First-principles data

## Zr-doped α-Ga2O3 (R-3c) with 3.12% of the Ga sites substituted (1.3×10²¹ cm⁻³), periodic array of neutral dopants, at the undoped r2SCAN lattice
r2SCAN meta-GGA results
remark: the same calculation in HSE06 missed its lab check
change from spin-orbit coupling in the optical effective mass (undoped host with as many electrons in rigid bands): 0.0 %

## 2H-CdS (P6₃mc) with In substituting for 1.39% of the Cd, 2.8×10²⁰ cm⁻³, periodic array of neutral dopants, at the undoped r2SCAN+rVV10 lattice
r2SCAN meta-GGA results
remark: the same calculation in HSE06 missed its lab check
change from spin-orbit coupling in the optical effective mass (undoped host with as many electrons in rigid bands): 0.0 %

## c-BN:Si (F-43m) with Si_B on 1.56% of B sites, 1.3×10²¹ cm⁻³, periodic array of neutral dopants, at the undoped r2SCAN lattice
r2SCAN meta-GGA results
remark: the same calculation in HSE06 missed its lab check
change from spin-orbit coupling in the optical effective mass (undoped host with as many electrons in rigid bands): 0.0 %

## AlP (F-43m) with Cd on 6.25% of the Al sites (1.5×10²¹ cm⁻³), periodic array of neutral dopants, at the undoped r2SCAN lattice
r2SCAN meta-GGA results
remark: the same calculation in HSE06 missed its lab check
change from spin-orbit coupling in the optical effective mass (undoped host with as many holes in rigid bands): 3 %

## MgZnO2 (space group 26, Pmc2₁) with an In concentration of 6.6×10²⁰ cm⁻³ on Zn sites (3.12% of them), ordered alloy, periodic array of neutral dopants, at the undoped r2SCAN lattice
r2SCAN meta-GGA results
remark: the same calculation in HSE06 missed its lab check
change from spin-orbit coupling in the optical effective mass (undoped host with as many electrons in rigid bands): 0.0 %

## zinc-doped GaAlAs2 (P-4m2) containing 3.4×10²⁰ cm⁻³ of substitutional Zn_Al (3.12% of that sublattice), ordered alloy, periodic array of neutral dopants, at the undoped r2SCAN lattice
r2SCAN meta-GGA results
remark: the same calculation in HSE06 missed its lab check
change from spin-orbit coupling in the optical effective mass (undoped host with as many holes in rigid bands): 23 %

## Se-substituted InN (P63mc, N-site dopant fraction 1.39%, dopant density 4.5×10²⁰ cm⁻³), periodic array of neutral dopants, at the undoped r2SCAN lattice
r2SCAN meta-GGA results
remark: the same calculation in HSE06 missed its lab check
change from spin-orbit coupling in the optical effective mass (undoped host with as many electrons in rigid bands): 0.0 %

## silicon-doped GaAlAs2 (P-4m2) containing 3.4×10²⁰ cm⁻³ of substitutional Si_Al (3.12% of that sublattice), ordered alloy, periodic array of neutral dopants, at the undoped r2SCAN lattice
r2SCAN meta-GGA results
remark: the same calculation in HSE06 missed its lab check
change from spin-orbit coupling in the optical effective mass (undoped host with as many electrons in rigid bands): 0.0 %

## Hf-doped α-Ga2O3 (R-3c) with 3.12% of the Ga sites substituted (1.3×10²¹ cm⁻³), periodic array of neutral dopants, at the undoped r2SCAN lattice
r2SCAN meta-GGA results
remark: the same calculation in HSE06 missed its lab check
change from spin-orbit coupling in the optical effective mass (undoped host with as many electrons in rigid bands): 0.0 %

## Ta-substituted α-Ga2O3 (R-3c, 1.56% Ta on the Ga site, 6.5×10²⁰ cm⁻³), periodic array of neutral dopants, at the undoped r2SCAN lattice, site symmetry 1
r2SCAN meta-GGA results
remark: the same calculation in HSE06 missed its lab check; another form is close in energy, and other methods may prefer it
change from spin-orbit coupling in the optical effective mass (undoped host with as many electrons in rigid bands): 0.0 %